{"formula": "InHg₂CuS₄", "sg": "I-4, tetragonal", "xc": "HSE", "calculated smallest valence-to-conduction band separation at the same k-point [eV]": 0.67}
{"formula": "GaRh₃Mg₃", "sg": "I4mm, tetragonal", "xc": "DFT-LDA", "B_0 [GPa]": 108}
{"formula": "Ca₁₀Si₃O₂₄S₃F₂", "sg": "P-6, hexagonal", "case": "(11-20) surface", "xc": "r²SCAN", "remark": "may be polar", "surface energy [J/m2]": 0.99}
{"formula": "B₆P", "sg": "R-3m, rhombohedral", "case": "carriers: electrons", "xc": "HSE", "minimum direct CB1–CB2 splitting near the CBM (HSE06, up to 5 eV) [eV]": 1.33}
{"formula": "AgAu8", "sg": "I4/mmm", "case": "(411) surface", "xc": "r²SCAN", "surface energy [J/m2]": 0.97}
{"formula": "chalcopyrite InAgSe₂", "xc": "an optimally tuned hybrid (PBE-based, with a spin-orbit correction)", "calculated smallest vertical gap minus fundamental gap at the optimally tuned hybrid level [eV]": 0.00}
{"formula": "MoCa₂O₄", "sg": "Pbca, orthorhombic", "xc": "HSE", "net magnetization [μ_B/atom]": 0.00}
{"formula": "CaBa₇Ge₈O₂₄", "sg": "P1, triclinic", "xc": "HSE", "atomic volume [Å³ per atom]": 16.8}
{"formula": "Ag2HgGeTe2S2", "sg": "P1", "xc": "r²SCAN", "modulus of elasticity in shear [GPa]": 14, "tensile modulus [GPa]": 38}
{"formula": "Pt₇TiCa₂P₃", "sg": "I-4m2, tetragonal", "case": "(001) surface", "xc": "the study of adsorption in HSE06 (starting from r2SCAN's structures)", "ΔE_ads(CO) at the HSE06 level [eV]": -1.27}
{"formula": "Y₈C₃O₂", "sg": "C2/m, monoclinic", "xc": "DFT-LDA", "atomic volume [Å³ per atom]": 18.6}
{"formula": "Ba2Ag3In", "sg": "Cm", "xc": "r²SCAN", "mass density [g/cc]": 6.75, "formation energy ΔE_cp relative to the most competing phases [meV/atom]": 51, "cohesion energy [eV/atom]": 2.84, "D(E_F) [per eV per atom]": 0.50}
{"formula": "Zn₄CdTe₄S", "sg": "Imm2, orthorhombic", "case": "Cu at an interstitial site (Cuᵢ)", "xc": "r2SCAN+rVV10", "remark": "may include the filling of a band", "binding energy (BE) of one additional Cu atom [eV]": -2.30}
{"formula": "Ta11Cr4", "sg": "P42/mnm", "xc": "r²SCAN", "B_0 [GPa]": 183}
{"formula": "PtMg₂", "sg": "I4/mcm, tetragonal", "case": "(101) surface", "xc": "r²SCAN", "surface energy [J/m2]": 1.21}
{"formula": "RuZn₃Cd₈Te₁₂", "sg": "P1, triclinic", "xc": "r²SCAN", "net magnetization [μ_B/atom]": 0.00}
{"formula": "In₂SbAs", "sg": "P-4m2, tetragonal", "case": "start: HSE06", "xc": "G₀W₀@HSE06 with spin-orbit coupling", "G0W0 class margin [eV]": 0.09, "signed inversion gap at the G0W0 level (negative when bands are inverted) [eV]": 0.09}
{"formula": "grattarolaite (Fe₃O₇P)", "sg": "R3m, rhombohedral", "xc": "HSE", "calculated smallest valence-to-conduction band separation at the same k-point [eV]": 3.85}
{"formula": "GaYGe", "sg": "P6₃/mmc, hexagonal", "case": "(11-20) surface", "xc": "r²SCAN", "surface energy [J/m2]": 0.67}
{"formula": "In₉Ni₄Nd₁₁", "sg": "Cmmm, orthorhombic", "xc": "r²SCAN", "mass density [g/cc]": 7.68, "formation energy ΔE_cp relative to the most competing phases [meV/atom]": -8, "D(E_F) [per eV per atom]": 0.57}
{"formula": "Sn₂Zr", "sg": "P6₂22, hexagonal", "case": "(11-21) surface", "xc": "r²SCAN", "remark": "on (11−21), next to Zr", "activation barrier E_a for NH₃(ads) dissociation calculated with the r2SCAN functional [eV]": 1.15, "transition-state (TS) energy for NH₃ splitting at the r2SCAN level [eV]": -0.135}
{"formula": "ZnLa₂O₄", "sg": "Pnma, orthorhombic", "xc": "DD-r2SCANH with spin-orbit coupling", "excess of the smallest direct bandgap over the fundamental bandgap at the DD-r2SCANH level [eV]": 0.04}
{"formula": "AlGeTe₃", "sg": "P-31m, trigonal", "xc": "r²SCAN", "E_f [eV/atom]": -0.30}
{"formula": "Bi₁₂Ni₄Sr", "sg": "Im-3, cubic", "xc": "r2SCAN+rVV10", "E_f [eV/atom]": -0.11}
{"formula": "BeRh₆Ce₂", "sg": "Fm-3m, cubic", "xc": "r²SCAN", "net magnetization [μ_B/atom]": 0.00}
{"formula": "Al₃Rh₆Fe", "sg": "P2₁/m, monoclinic", "xc": "r²SCAN", "modulus of elasticity in shear [GPa]": 90, "tensile modulus [GPa]": 237}
{"formula": "Hf₂ScN₃", "sg": "Immm, orthorhombic", "case": "(010) surface", "xc": "r²SCAN", "remark": "on (010), next to Hf and N", "activation barrier E_a for H₂(ads) dissociation calculated with the r2SCAN functional [eV]": 0.66, "r2SCAN H₂(g) dissociative chemisorption barrier [eV]": 0.557, "H₂ dissociated-state energy with the fragments next to each other (r2SCAN meta-GGA) [eV]": 0.34, "transition-state (TS) energy for H₂ splitting at the r2SCAN level [eV]": 0.56}
{"formula": "PtS₂", "sg": "P-3m1, trigonal", "xc": "vdW-DF-cx", "mass density [g/cc]": 8.17, "formation energy ΔE_cp relative to the most competing phases [meV/atom]": -105, "lab value": "density = 7.66 g/cm³ (hexagonal, powder)"}
{"formula": "SrYScTe4", "sg": "Pnma", "xc": "HSE06+D3", "calculated E_gap [eV]": 1.05}
{"formula": "Hf₄BN₂", "sg": "R-3m, rhombohedral", "xc": "GGA-PBEsol", "modulus of elasticity in shear [GPa]": 119, "tensile modulus [GPa]": 298}
{"formula": "Sr16V12O39", "sg": "P1", "xc": "r²SCAN", "remark": "the magnetic order is undecided", "net magnetization [μ_B/atom]": 0.01}
{"formula": "SiTeS", "sg": "P2₁/c, monoclinic", "xc": "an optimally tuned hybrid (PBE-based)", "tuned fraction of short-range exact exchange [%]": 34.7, "mean-square spread of the Wannier orbital chosen for optimal tuning [Å²]": 2.90}